Calculated properties

With GGA-PBEsol, we obtain for Co/Au(111) (single adatom, 1.5% biaxial tensile strain) (remark: the same calculation in r2SCAN+rVV10 missed its lab check on metal adatoms) an adsorption energy referenced to the isolated gas-phase atom (negative if bound) of -3.391 eV. With r2SCAN+rVV10, we obtain for an indium adatom on tantalum (100) (remark: this method missed its lab check on metal adatoms) an adsorption energy referenced to the isolated gas-phase atom (negative if bound) of -3.503 eV. Calculations on Hf₁/h-BN monolayer (single adatom) with HSE06+D3(BJ)//r2SCAN+rVV10 (remark: the same calculation in r2SCAN+rVV10 missed its lab check on metal adatoms) yield an adsorption energy referenced to the isolated gas-phase atom (negative if bound) of -0.656 eV. With r2SCAN+rVV10, we obtain for P/m-HfO₂(-111) (single adatom, clean surface) (remark: not checked against measurements) an adsorption energy referenced to the isolated gas-phase atom (negative if bound) of -1.984 eV. Calculations on a single Y adatom on a WSe₂ monolayer with HSE06+D3(BJ)//r2SCAN+rVV10 (remark: the same calculation in r2SCAN+rVV10 missed its lab check on metal adatoms) yield an adsorption energy referenced to the isolated gas-phase atom (negative if bound) of -1.713 eV. With r2SCAN+rVV10, we obtain for an indium adatom on rhenium (0001) (remark: this method missed its lab check on metal adatoms) an adsorption energy referenced to the isolated gas-phase atom (negative if bound) of -3.372 eV. With RPBE, we obtain for a single adatom of Co on Ru(0001) with one quarter of its top-layer sites taken by Cu (remark: the same calculation in r2SCAN+rVV10 missed its lab check on metal adatoms; the added element's arrangement is assumed) an adsorption energy referenced to the isolated gas-phase atom (negative if bound) of -3.639 eV. Calculations on Ge_1 on clean GaN(10-10) with r2SCAN+rVV10 (remark: not checked against measurements; a lower site may have been missed; the adatom is metastable, as it's lower once it enters or rearranges the surface) yield an adsorption energy referenced to the isolated gas-phase atom (negative if bound) of -3.034 eV. Calculations on a single Ta adatom on Rh(111) under 1.5% of biaxial compression with GGA-PBEsol (remark: the same calculation in r2SCAN+rVV10 missed its lab check on metal adatoms) yield an adsorption energy referenced to the isolated gas-phase atom (negative if bound) of -8.545 eV. Calculations on a single Au adatom on Cu(110) under 3% of biaxial tension with r2SCAN+rVV10 (remark: this method missed its lab check on metal adatoms) yield an adsorption energy referenced to the isolated gas-phase atom (negative if bound) of -4.093 eV. Calculations on a single Pd adatom on Hf(0001) with RPBE (remark: the same calculation in r2SCAN+rVV10 missed its lab check on metal adatoms; the slab's magnetism may be an artefact) yield an adsorption energy referenced to the isolated gas-phase atom (negative if bound) of -4.523 eV. Calculations on a single Ru adatom on bare anatase TiO2(101) with r2SCAN+rVV10 (remark: this method missed its lab check on metal adatoms; a lower site may have been missed; it lies within the top layers, so is no ordinary adatom) yield an adsorption energy referenced to the isolated gas-phase atom (negative if bound) of -3.100 eV. With r2SCAN+rVV10, we obtain for one Na atom adsorbed on bare NiSi(010) (Pnma, b < a and b < c) (remark: this method missed its lab check on metal adatoms; the thin slab distorts; the surface is metastable, as it has a lower form) an adsorption energy referenced to the isolated gas-phase atom (negative if bound) of -2.375 eV. With rev-vdW-DF2, we obtain for Ag_1 on clean InP(110) (remark: the same calculation in r2SCAN+rVV10 missed its lab check on metal adatoms) an adsorption energy referenced to the isolated gas-phase atom (negative if bound) of -1.701 eV. Calculations on a single Al adatom on Ir(111) under 1.5% of biaxial tension with RPBE (remark: the same calculation in r2SCAN+rVV10 missed its lab check on metal adatoms) yield an adsorption energy referenced to the isolated gas-phase atom (negative if bound) of -4.090 eV. With rev-vdW-DF2, we obtain for a single Al adatom on a MoSe₂ monolayer (remark: the same calculation in r2SCAN+rVV10 missed its lab check on metal adatoms) an adsorption energy referenced to the isolated gas-phase atom (negative if bound) of -1.367 eV. With r2SCAN+rVV10, we obtain for a single Ag adatom on bare Si(100), with buckled dimers (p(2×2)) (remark: this method missed its lab check on metal adatoms) an adsorption energy referenced to the isolated gas-phase atom (negative if bound) of -2.785 eV. Calculations on a single Al adatom on W(110) under 3% of biaxial tension with r2SCAN+rVV10 (remark: this method missed its lab check on metal adatoms) yield an adsorption energy referenced to the isolated gas-phase atom (negative if bound) of -4.525 eV. Calculations on a carbon adatom on aluminum (110) with RPBE (remark: not checked against measurements) yield an adsorption energy referenced to the isolated gas-phase atom (negative if bound) of -6.374 eV. With RPBE, we obtain for one Pb adatom on a bare (001)-oriented surface of the tetragonal W₂N polymorph with the β-Mo₂N crystal structure (remark: the same calculation in r2SCAN+rVV10 missed its lab check on metal adatoms; the surface is metastable, as it has a lower form) an adsorption energy referenced to the isolated gas-phase atom (negative if bound) of -3.434 eV. Calculations on a single Sb adatom on θ-TaN(0001) carrying a complete NH layer on the next N sites with r2SCAN+rVV10 (remark: not checked against measurements; the program warned about an electronic state; the slab's magnetism may be an artefact; an idealized termination) yield an adsorption energy referenced to the isolated gas-phase atom (negative if bound) of -0.901 eV. With r2SCAN+rVV10, we obtain for a single Rh atom adsorbed on monolayer 1T-PtS₂ (remark: this method missed its lab check on metal adatoms) an adsorption energy referenced to the isolated gas-phase atom (negative if bound) of -3.045 eV. With RPBE, we obtain for a single Ta adatom on Ti(0001) under 3% of biaxial compression (remark: the same calculation in r2SCAN+rVV10 missed its lab check on metal adatoms; the clean slab's structure differs between functionals) an adsorption energy referenced to the isolated gas-phase atom (negative if bound) of -5.708 eV. Calculations on a single Cl atom adsorbed on monolayer 1T-HfS₂ with HSE06+D3(BJ)//r2SCAN+rVV10 (remark: not checked against measurements) yield an adsorption energy referenced to the isolated gas-phase atom (negative if bound) of -0.711 eV.